DFT results

Calculations on a P antisite on the In site complexed with P-site S in indium phosphide (InP) (most stable configuration of each charge state) with DD-r²SCAN yield a lowest principal value of the elastic dipole (positive if it expands the crystal) (charge +1, Fermi level at the valence band top) of -8.5 eV, a middle principal value of the elastic dipole (positive if it expands the crystal) (charge +1, Fermi level at the valence band top) of -8.5 eV and a highest principal value of the elastic dipole (positive if it expands the crystal) (charge +1, Fermi level at the valence band top) of 9.2 eV. With DD-r²SCAN, we obtain for Ge-site Al complexed with Ge-site Al in argutite (germania) (most stable configuration of each charge state) (remark: the supercell may bias an open shell's anisotropy; not checked against measurements) a lowest principal value of the elastic dipole (positive if it expands the crystal) (charge 0) of -7.8 eV, a middle principal value of the elastic dipole (positive if it expands the crystal) (charge 0) of 2.3 eV and a highest principal value of the elastic dipole (positive if it expands the crystal) (charge 0) of 12.8 eV. Calculations on Hf-site Sr complexed with Hf-site Y in ordered Hf$_{0.5}$Zr$_{0.5}$O$_2$ [#7] (ordered alloy, ground-state structure in each charge state) with HSE06 hybrid DFT (remark: the pair may not be bound; not checked against measurements) yield a lowest principal value of the elastic dipole (positive if it expands the crystal) (charge -3, Fermi level at the valence band top) of 21.4 eV, a middle principal value of the elastic dipole (positive if it expands the crystal) (charge -3, Fermi level at the valence band top) of 37.1 eV and a highest principal value of the elastic dipole (positive if it expands the crystal) (charge -3, Fermi level at the valence band top) of 39.3 eV. With r2SCAN meta-GGA, we obtain for Ge on Zr's site next to Ti on Zr's site in monoclinic ZrO2 [P21/c] (in its lowest form at each charge) (remark: not checked against measurements) a lowest principal value of the elastic dipole (positive if it expands the crystal) (charge -2, Fermi level at the valence band top) of -1.7 eV, a middle principal value of the elastic dipole (positive if it expands the crystal) (charge -2, Fermi level at the valence band top) of 4.3 eV and a highest principal value of the elastic dipole (positive if it expands the crystal) (charge -2, Fermi level at the valence band top) of 10.9 eV. Calculations on a substitutional Al impurity complexed with interstitial C in diamond (carbon) (most stable configuration of each charge state) with DD-r²SCAN (remark: the spin is unsure) yield a lowest principal value of the elastic dipole (positive if it expands the crystal) (charge -1, Fermi level at the valence band top) of 40.8 eV, a middle principal value of the elastic dipole (positive if it expands the crystal) (charge -1, Fermi level at the valence band top) of 46.6 eV and a highest principal value of the elastic dipole (positive if it expands the crystal) (charge -1, Fermi level at the valence band top) of 94.4 eV. With HSE06 hybrid DFT, we obtain for Al-site Ga complexed with Al-site Hf in α-aluminum oxide [#167] (most stable configuration of each charge state) (remark: not checked against measurements) a lowest principal value of the elastic dipole (positive if it expands the crystal) (charge -1, Fermi level at the valence band top) of 23.5 eV, a middle principal value of the elastic dipole (positive if it expands the crystal) (charge -1, Fermi level at the valence band top) of 41.4 eV and a highest principal value of the elastic dipole (positive if it expands the crystal) (charge -1, Fermi level at the valence band top) of 41.4 eV. Calculations on Ca on Ga's site next to a vacancy of N in wurtzite GaN [P63mc] (in its lowest form at each charge) with r2SCAN meta-GGA (remark: not checked against measurements) yield a lowest principal value of the elastic dipole (positive if it expands the crystal) (charge 0) of 5.0 eV, a middle principal value of the elastic dipole (positive if it expands the crystal) (charge 0) of 7.0 eV and a highest principal value of the elastic dipole (positive if it expands the crystal) (charge 0) of 12.5 eV. With r2SCAN meta-GGA, we obtain for S on O's site next to Si on Hf's site in monoclinic HfO2 [P21/c] (in its lowest form at each charge) (remark: not checked against measurements) a lowest principal value of the elastic dipole (positive if it expands the crystal) (charge 0) of 4.2 eV, a middle principal value of the elastic dipole (positive if it expands the crystal) (charge 0) of 8.1 eV and a highest principal value of the elastic dipole (positive if it expands the crystal) (charge 0) of 19.2 eV. With r2SCAN meta-GGA, we obtain for Si-site C complexed with Si-site Mg in α-quartz silica [#154] (most stable configuration of each charge state) (remark: not checked against measurements) a lowest principal value of the elastic dipole (positive if it expands the crystal) (charge -2, Fermi level at the valence band top) of -4.9 eV, a middle principal value of the elastic dipole (positive if it expands the crystal) (charge -2, Fermi level at the valence band top) of -3.0 eV and a highest principal value of the elastic dipole (positive if it expands the crystal) (charge -2, Fermi level at the valence band top) of 4.0 eV. Calculations on a substitutional Se impurity complexed with interstitial O in silicon (Si) (most stable configuration of each charge state) with DD-r²SCAN yield a lowest principal value of the elastic dipole (positive if it expands the crystal) (charge +2, Fermi level at the valence band top) of 5.3 eV, a middle principal value of the elastic dipole (positive if it expands the crystal) (charge +2, Fermi level at the valence band top) of 5.9 eV and a highest principal value of the elastic dipole (positive if it expands the crystal) (charge +2, Fermi level at the valence band top) of 19.9 eV. With HSE06 hybrid DFT, we obtain for N-site S complexed with Al-site Sc in aluminum nitride (AlN) (most stable configuration of each charge state) (remark: not checked against measurements) a lowest principal value of the elastic dipole (positive if it expands the crystal) (charge +1, Fermi level at the valence band top) of 23.8 eV, a middle principal value of the elastic dipole (positive if it expands the crystal) (charge +1, Fermi level at the valence band top) of 25.1 eV and a highest principal value of the elastic dipole (positive if it expands the crystal) (charge +1, Fermi level at the valence band top) of 25.1 eV.